DFT results

Crystal	Symmetry	Case	Functional	Remark	Result
Σ39 (752)[-111] symmetric tilt grain boundary in fcc Ir	-	-	RPBE	not checked against measurements	work of separation into two free surfaces 3.58 J/m^2
Tc–In pair (neutral atoms, isolated)	-	best candidate found for the electronic ground state	scalar-relativistic r2SCAN	-	energy of the HOMO with the atoms 1.4 Å apart -4.02 eV; energy of the HOMO with the atoms 1.5 Å apart -4.20 eV; energy of the HOMO with the atoms 1.6 Å apart -3.49 eV; energy of the HOMO with the atoms 1.8 Å apart -4.12 eV; energy of the HOMO with the atoms 2 Å apart -4.35 eV; energy of the HOMO with the atoms 2.2 Å apart -4.35 eV
MoOI2 adsorbed on Mo(110) precovered with 10.7 O per nm²	-	1.12 nm² cell	rev-vdW-DF2	the layer rearranges into a higher form than its reference, and a lower one may exist; an adsorbed state may be short-lived; the layer has a lower arrangement that the search missed	shortest bond from adsorbate Mo to surface Mo 2.59 angstrom; smallest bond length between I of the adsorbate and Mo of the surface 2.96 angstrom; smallest bond length between O of the adsorbate and Mo of the surface 2.08 angstrom; maximum Mo–I bond distance in the adsorbate 2.68 angstrom; d(Mo–O) in the adsorbate 1.97 angstrom
NH2N/Cu(111) adsorption system	-	-	RPBE//rev-vdW-DF2	the same calculation in rev-vdW-DF2 missed its lab check	formation energy ΔE_f with respect to gaseous NH3 and H2 2.92 eV
EtCp-covered IrAl(110) with Al/Ir termination	-	1.02 nm² surface supercell	rev-vdW-DF2	-	φ (coverage 1.0 nm⁻²) 4.32 eV; mean atoms-in-molecules (Bader) net charge per adsorbate at 1.0 per square nanometre -0.40 e; φ (coverage 2.0 nm⁻²) 4.03 eV; mean atoms-in-molecules (Bader) net charge per adsorbate at 2.0 per square nanometre -0.42 e; φ (coverage 2.9 nm⁻²) 3.60 eV; mean atoms-in-molecules (Bader) net charge per adsorbate at 2.9 per square nanometre -0.43 e
amorphous InGaZnO4 with 6.9 OH per nm²	-	Cl atom (in Cl2Hf; bonded to Hf; one of 2 alike) of the adsorbed product of the step O-H* + O-HfCl3* → (O)2HfCl2* + HCl (earlier: HfCl4 binds at O-H and loses Cl as HCl), coverage 0.86 per nm²	r2SCAN ΔSCF on r2SCAN+rVV10 geometries	its lab check passed, but had no case like this; one small patch, and a learned potential made the glass; the surface is metastable, as it has a lower form; the product may have lower forms	binding energy E_b of the chlorine 2p3/2 level with respect to the vacuum level of the surface without adsorbates (calibrated to one measured line) 203.53 eV
an isolated pair of neutral Se and Tl atoms	-	lowest electronic state found, classical scattering by the repulsive part of the potential, by centre-of-mass energy	scalar-relativistic Hartree-Fock	not checked against measurements	transport cross-section σ_tr at E = 100 eV 5.11 Å²; transport cross-section σ_tr at E = 300 eV 3.31 Å²; transport cross-section σ_tr at E = 1000 eV 1.90 Å²; transport cross-section σ_tr at E = 3000 eV 1.04 Å²
an isolated pair of neutral Ar and Os atoms	-	lowest electronic state found, spin-unrestricted	scalar-relativistic MP2	unlike r2SCAN's	N↑ − N↓ at 0.9 Å separation 0.00
V_O near the a-HfO2/a-Al2O3 interface	-	distance to interface 2 = 0.5 Å, in a-HfO2, neighbors 1 × Al, 3 × Hf, E_F − E_VBM(a-HfO2) = 0, μ from the O2 molecule	HSE06	one site in one model; not checked against measurements	E_f (q = +1) 2.60 eV; E_f (q = 0) 5.97 eV; E_f (q = -1) 10.79 eV
Al3Sc	Pm-3m	free-standing 3.07 nm thick (111) film, 13 atomic layers	PBEsol on rescaled r2SCAN geometries	-	Fermi-level DOS per atom 0.343 states/(eV atom)
a-In–Ga–Zn–O with cation ratio In:Ga:Zn = 4:1:1	-	metal with a share of the trapped electrons at an O vacancy holding one H (charge -1; with two electrons trapped on metals)	r2SCAN ΔSCF	not checked against measurements; a learned potential made the glass; without the cell's charged background, about 0.2 eV higher per unit of positive charge; most sites may ionize in a larger cell; some sites aren't minima in HSE06; some sites include a lasting rearrangement of the glass; most sites are probably less stable than at charge +1	ΔE_B(In 3d) relative to the In average in the defect-free film (mean of 13 sites where the atom is In) -0.32 eV; In 3d BE shift vs. the defect-free film's In mean (lowest of 13 In sites) -0.79 eV; highest indium 3d binding-energy shift among the 13 sites occupied by indium, with that element's mean in the defect-free film taken as zero 0.05 eV; In 3d BE shift vs. the defect-free film's In mean (average of the 3 sites with 3 O as bonded neighbors) -0.22 eV; In 3d BE shift vs. the defect-free film's In mean (average of the 6 sites with 4 O as bonded neighbors) -0.43 eV; In 3d BE shift vs. the defect-free film's In mean (average of the 3 sites with 5 O as bonded neighbors) -0.19 eV
Rh	No. 225	fully relaxed (001)[100] shear deformation	r2SCAN	-	Cauchy shear stress τ under 1.4% shear deformation 2.77 GPa; Cauchy shear stress τ under 3.5% shear deformation 6.82 GPa; Cauchy shear stress τ under 7% shear deformation 12.9 GPa; Cauchy shear stress τ under 10.5% shear deformation 17.0 GPa; Cauchy shear stress τ under 12.2% shear deformation 18.1 GPa; Cauchy shear stress τ under 14% shear deformation 18.4 GPa
m-HfO2	-	Zr-for-Hf substitution neighboring a H interstitial defect, charge +1, atom: O with 1 H at 0.98 Å, 2 Hf at 2.18 to 2.19 Å and 1 Zr at 2.30 Å, 1.0 Å from the defect	r2SCAN ΔSCF	such values missed their lab check	O 1s XPS chemical shift vs. the equivalent site in the defect-free crystal 2.50 eV; O 1s core-level binding energy shift relative to the average over O sites in the perfect crystal 2.25 eV; O 1s BE shift due to initial-state effects, relative to the same lattice site in the pristine bulk 1.82 eV; ΔE_B(O 1s) due to final-state effects (vs. the same site in the pristine host) 0.68 eV
interstitial H in the GeO2/Ge(001) interface region	-	site in a-GeO2 at 0.8 Å from interface no. 1, coordinated by 1 O in the +1 state and by 1 O in the -1 state	HSE06	one site in one model; includes a wider rearrangement of the stack; the H stays a proton, with its electrons on the stack's own atoms; this method missed its lab check; includes rebonding	ΔQ = (Σ m_i ΔR_i²)^½ between charge states +1 and -1 16.3 amu^½ Å
gaseous Al(CH2CHCH2)Cl2	-	10 Pa in a N2 background of 100 Pa	unimolecular rate theory on PBE0-D3(BJ)	the same calculation in ωB97M-V missed its lab check on main-group rates	log10 of an upper bound on the total one-step unimolecular decomposition rate in s⁻¹ at 100 °C -13.7; log10 of an upper bound on the total one-step unimolecular decomposition rate in s⁻¹ at 200 °C -8.1; log10 of an upper bound on the total one-step unimolecular decomposition rate in s⁻¹ at 300 °C -4.4; log10 of an upper bound on the total one-step unimolecular decomposition rate in s⁻¹ at 400 °C -1.6; minimum possible temperature for the overall single-step unimolecular decomposition rate to reach 0.01 s⁻¹ 385 °C
bare Ta(110)	-	ordered monolayer of the phosphonic acid C8H19O3P (R-PO(OH)2 → RPO3H* + ½ H2, R = octyl), 3.72 molecules per nm², 2 per cell	BEEF-vdW on rev-vdW-DF2 geometries	this kind of calculation missed its lab check; such changes were mostly too negative	WF shift vs. uncoated substrate -2.43 eV
a shorted capacitor of tetragonal (P4mm) BaTiO3 (001) between TiN(001) electrodes	-	17 cation planes thick, ending in BaO, rock-salt TiN strained to fit the film, abrupt single-domain model, planes counted from the interface that the polarization points away from	r2SCAN+rVV10	not checked against measurements; the electrode is strained by up to 6.1%	out-of-plane polar offset Δz(cation–anion) at cation plane 13 0.11 angstrom; out-of-plane polar offset Δz(cation–anion) at cation plane 14 0.13 angstrom; out-of-plane polar offset Δz(cation–anion) at cation plane 15 0.09 angstrom; out-of-plane polar offset Δz(cation–anion) at cation plane 16 0.11 angstrom; out-of-plane polar offset Δz(cation–anion) at cation plane 17 0.04 angstrom
amorphous SiO2 with 4.1 OH per nm²	-	band of the rock of CH3 bonded to C (mixed with the rock of CH3 bonded to N; the highest in wavenumber of 3 such; 3 modes per cell) at the reacting site before the step O-H* + O-Hf(NEtMe)3* → (O)2Hf(NEtMe)2* + HNEtMe (earlier: Hf(NEtMe)4 binds at O-H and loses NEtMe as HNEtMe), 1.5 nm² cell	r2SCAN+rVV10	such values missed their lab check in r2SCAN+rVV10; one small patch, and a learned potential made the glass	harmonic freq. (intensity-weighted avg.) 1078 cm^-1
Sn-site Cu in free-standing 1T-SnS2 single layer	-	-	rev-vdW-DF2	the same atoms are lower as another defect; such values missed their lab check	(+2/+1) defect level above the top of the valence band -0.33 eV; (+2/+1) defect level below the bottom of the conduction band 1.81 eV; (+2/+1) transition level referenced to vacuum -7.27 eV; (+1/0) defect level above the top of the valence band 0.22 eV; (+1/0) defect level below the bottom of the conduction band 1.26 eV; (+1/0) transition level referenced to vacuum -6.72 eV
SrPdSi	P213	r2SCAN structure	r2SCAN	-	areal ballistic conductance for transport normal to the (001) plane 0.173 ×10¹⁵ S/m²; areal ballistic conductance for transport normal to the (110) plane 0.184 ×10¹⁵ S/m²; areal ballistic conductance for transport normal to the (111) plane 0.190 ×10¹⁵ S/m²
hydrogenated amorphous SiCN with 39 atomic percent hydrogen (simulated as Si36N22C28H54)	-	reaction Si-N + H2S → Si-SH + H-N of one molecule with one Si-N bond, mean from a sample of 3 typical bonds	PBE0-D3(BJ) on r2SCAN+rVV10 geometries	the same calculation in r2SCAN+rVV10 missed its lab check on reaction energies; the glass is a bond-switching model; many such bonds gave no path; at some sites the attacked bond doesn't fully break; at some sites it includes a lasting rearrangement of the glass	reaction energy relative to the gas-phase molecule and the pristine glass (negative = exothermic) 0.29 eV
perovskite-structured BaTiO3	-	(110) film clamped to the lattice of SrRuO3, space group Amm2, pseudocubic axes a ≤ b	PBEsol	the same calculation in PBEsol on the r2SCAN+rVV10 structure missed its lab check	ε_∞ along a 6.04; high-frequency dielectric constant along b 6.04; electronic (ion-clamped) permittivity along c 6.44
a 3-atom Pd cluster on Si(111), with one CH3 on each top Si atom	-	lowest form found, unreacted with the surface	rev-vdW-DF2	the same calculation in r2SCAN+rVV10 missed its lab check; may include a change of the surface itself; an atom lies within the surface; includes the cost of raising sunken adatoms to the surface; rests on an intact structure that is metastable against reacting with the surface	energy gain per atom on clustering of isolated adatoms (positive if clustering is favourable) -1.35 eV
unimolecular gas-phase decomposition of Pd(PF3) to Pd + PF3	-	-	PBE0-D3(BJ)//ωB97X-D3(BJ)	not checked against measurements	bond strength (BDE, 0 K) 2.04 eV
a-In–Ga–Zn–O with cation ratio In:Ga:Zn = 1:3:2	-	hydroxyl's H at interstitial H (charge +1)	HSE06 on r2SCAN geometries	such values missed their lab check, which had only other elements; a learned potential made the glass	arithmetic mean of the ²H C_Q magnitudes at 21 sites 0.245 MHz; minimum magnitude of the ²H quadrupolar coupling constant C_Q over 21 sites 0.163 MHz; maximum magnitude of the ²H quadrupolar coupling constant C_Q over 21 sites 0.300 MHz; 1σ spread in the magnitude of C_Q(²H) across 21 sites 0.044 MHz; mean magnitude of the ²H quadrupolar coupling constant C_Q over the 4 sites whose O is bonded to 1 In and 1 Ga 0.224 MHz; size of the quadrupole coupling C_Q of ²H (mean over the 3 sites where its O is bonded to 1 In, 1 Ga and 1 Zn) 0.262 MHz
reaction intermediate of MoO2Cl2 + BH3 → MoH(O)2Cl + BH2Cl (ligand exchange, gas phase)	-	singlet, whose only reacting bonds are the old Mo-Cl and the new Mo-H, off the path	ωB97X-D3(BJ)	-	B-Cl bond distance (bond that forms during the reaction) 4.28 angstrom; MBO(B–Cl) for the bond formed during the reaction 0.00
the reaction TiCl4* → TiCl3* + Cl* on Si-terminated C54-TiSi2(111) precovered with 8.8 Si per nm²	-	1.36 nm² cell	harmonic transition-state theory on optB88-vdW//rev-vdW-DF2	the same calculation in rev-vdW-DF2 missed its lab check on clean surfaces' barriers; may be too fast, as any rise to the separated fragments isn't counted	200 °C forward rate constant, log10(k/s⁻¹) 8.3; 300 °C forward rate constant, log10(k/s⁻¹) 9.0; 400 °C forward rate constant, log10(k/s⁻¹) 9.4; log₁₀ of the surface reaction probability per collision from the gas phase at 300 °C -1.5
the reaction Al(CH3)3* + WCl6* → Al(CH3)3Cl* + WCl5* on W(110)	-	-	rev-vdW-DF2	this method puts whole depositions too far uphill; a bond is so stretched that an adsorbate may be little more than its pieces	ΔE_r (each adsorbed species calculated separately) -4.03 eV
[SiO(H2SiO4)(OH)2]2− in water	-	tetrahedral, singlet, ligand bound by 1 O, protonated at O ×2; ligand, in any protonation state: silicate	B3LYP-D4/C-PCM with no outer waters	-	O–H bond length of the H with the most positive partial charge 0.968 angstrom; ZPE 180.5 kJ/mol; Si coordination number 4
bare NiSi(010), in the setting Pnma, whose b is the shortest axis	-	F atom (in CF; bonded to C) of reacted CF2 (split into CF (on Ni and Si) and F (on Si)), coverage 0.89 per nm²	r2SCAN ΔSCF on r2SCAN+rVV10 geometries	its lab check passed, but had no case like this; the thin slab distorts; the surface is metastable, as it has a lower form; other products may be lower	Fermi-referenced F 1s XPS binding energy calibrated to a single measured peak 685.06 eV
native cobalt oxide, modelled as wurtzite CoO(0001) with 5.7 bridging OH/nm²	-	reaction HfCl4 → HfCl4* (between the inhibitors) at a full inhibitor layer of aniline (bound by aniline + OH* → C6H6N* + H2O; 3.6 per nm²), 1.40 nm² surface unit cell	rev-vdW-DF2//r2SCAN+rVV10	not checked against measurements; this method nearly closes the oxide's gap	adsorbed-product state energy with respect to the isolated reactants -2.02 eV
saturated AlN(10-10) with one Al–NH2 bond per topmost Al and one N–H bond per topmost N	-	band of the rock of NH2 bonded to Al (mixed with the Al-N stretch of NH2 bonded to Al; 6 modes per cell) at the reacting site before the step N-H* + MoO2Cl2 → N-MoO2Cl* + HCl, 0.9 nm² supercell	r2SCAN+rVV10	-	relative weight of the specified vibration in the band 68 %